Computed values

Within ωB97M-V/SMD//B3LYP-D4, the GaAs model cluster Ga(OH)2(H2O)-AsH2 at the second intermediate of its gallium–arsenic bond cleavage by HF in aqueous medium (2 further explicit waters, etchant at 1 mol/L, a path on which the metal first binds the new group; at this point: with the bond whole and a new group other than water on the metal) is found to have a bond order (Wiberg) of the Ga–As linkage to the departing fragment of 0.42, a central Ga atomic charge (IAO) of 1.26 e, a partial charge on the leaving arsenic from intrinsic atomic orbital analysis of 0.28 e and a Wiberg bond index of the newly formed Ga–F bond of 0.53.
The S(Ge)-P(Ge) associate in germanium (Ge) (at the measured lattice, charge +1, C3v symmetry, local vibrational mode: the 2nd highest of 2, 2-fold degenerate) was studied in RPBE, where its harmonic frequency calculated in the 64-atom host supercell with one k-point equals 304 cm-1.
Within r²SCAN on r²SCAN+rVV10 geometries, a surface Pd atom (bonded to H and 9 Pd; 0.1 Å above the adsorbate-free surface's top heavy atom; one of 2 alike) beside reacted SiHCl3 (split into Cl3Si (on Pd) and H (on Pd)) on clean Pd(111) surface (adsorbate coverage of 0.95 per nm²) (remark: other products may be lower) is found to have a net Bader charge of the palladium atom in the ground state of 0.01 e and a Bader charge on Pd in the core-hole state, including the charge of the hole of 0.20 e.
Within LAK on r²SCAN geometries, an In atom (bonded to 6 O; 2.94 Å from the defect) at an O vacancy with one H 4.2 Å away (charge -1; as H on metal; the missing O was bonded to 2 In and 2 Ga; the metals nearest to the vacant site are In at 1.6 Å, Zn at 1.8 Å, Ga at 1.9 Å, Ga at 3.1 Å and Ga at 3.6 Å) in a-In–Ga–Zn–O with cation ratio In:Ga:Zn = 2:3:1 (remark: such values missed their lab check, which had only other elements; a learned potential made the glass; it may ionize in a larger cell; metals trap two of the electrons, and in HSE06 such forms are almost never as stable as charge +1) is found to have a ¹¹⁵In quadrupolar coupling constant C_Q of 144 MHz.